Calculated properties

We ran optB86b-vdW on a (110) film of CaAu2Cd (about 7 Å thick, with Ag for the outermost Ca) and found that its work function is 4.63 eV.